First-principles data

Experimentally, SrRuO3 (perovskite, Pnma) has an ordered moment of 1.4 μB (for Ru, neutron diffraction). Calculations on tetragonal perovskite SrRuO₃ (#140) with RPBE yield a density of states within about 0.2 eV of the Fermi level of 0.418 states/eV per atom, a spin polarisation near the Fermi level of -43.75 % and a largest spin moment on one atom of 1.325 μB.

Calculations on Co2FeCd (Fm-3m) (on the lattice of Co2FeAl) with DFT-r2SCAN yield a density of states within about 0.2 eV of the Fermi level of 0.835 states/eV per atom, a mean Fermi velocity of 3.215 10⁵ m/s, a spin polarisation near the Fermi level of -64.10 % and a largest spin moment on one atom of 2.833 μB.

With PBEsol+U, we obtain for CdV2SnO6 (R3) a density of states within about 0.2 eV of the Fermi level of 0.501 states/eV per atom, a spin polarisation near the Fermi level of 100 % and a largest spin moment on one atom of 1.265 μB.

With RPBE, we obtain for tetragonal Ga₃SbS₄ (#139) a density of states within about 0.2 eV of the Fermi level of 0.459 states/eV per atom.

With r²SCAN+D3(BJ), we obtain for trigonal Ga₃P₂As (#164) (on the lattice of In3P2As) a density of states within about 0.2 eV of the Fermi level of 0.527 states/eV per atom.

Calculations on Heusler Cu₂NiSn with rSCAN yield a density of states within about 0.2 eV of the Fermi level of 0.399 states/eV per atom and a mean Fermi velocity of 8.001 10⁵ m/s.

With DFT-PBEsol, we obtain for Fe3Pt2Ni3 (P4mm) a density of states within about 0.2 eV of the Fermi level of 0.886 states/eV per atom, a spin polarisation near the Fermi level of -43.90 % and a largest spin moment on one atom of 2.844 μB.

Calculations on CsCl-type TaMo (on the lattice of WMo) with DFT (LDA) yield a density of states within about 0.2 eV of the Fermi level of 0.543 states/eV per atom and a mean Fermi velocity of 8.667 10⁵ m/s.

Experimentally, FeS (hexagonal) has an ordered moment of 4 μB (for Fe, neutron diffraction). Calculations on FeS (Fm-3m) with PBE+D2 (remark: not the ground state) yield a density of states within about 0.2 eV of the Fermi level of 1.474 states/eV per atom, a mean Fermi velocity of 3.064 10⁵ m/s, a spin polarisation near the Fermi level of -67.42 % and a largest spin moment on one atom of 2.809 μB.

Calculations on trigonal Ti₄In₂CO (#164) (-0.5% biaxial strain in the (0001) plane) with PBEsol+U yield a density of states within about 0.2 eV of the Fermi level of 0.506 states/eV per atom.

With DFT (LDA), we obtain for orthorhombic ZnAg₃ (#65) a density of states within about 0.2 eV of the Fermi level of 0.234 states/eV per atom, a mean Fermi velocity of 11.29 10⁵ m/s, a shear modulus (Hill average) of 34.74 GPa, a Young's modulus (Hill average) of 95.97 GPa, a Poisson's ratio (Hill average) of 0.381 and a longitudinal speed of sound in a polycrystal of 4.158 km/s.

With DFT-PBEsol, we obtain for tetragonal Ti₂TaRu₃ (#123) (remark: doubtful) a density of states within about 0.2 eV of the Fermi level of 0.581 states/eV per atom.